Calculated properties

Formula  System  Theory  Remark  Ru 3d5/2 CLS relative to the substrate component [eV]
bare RuAl(110)  surface Ru atom (bonded to 6 Al and 4 Ru, and to Cl of the adsorbate; 0.1 Å above the adsorbate-free surface's top heavy atom; one of 4 alike) beside intact adsorbed WCl6, coverage 1.00 per nm²  PBEsol ΔSCF on r2SCAN+rVV10 geometries  its lab check passed, but had no case like this; at best metastable, as a reacted form is lower  -0.06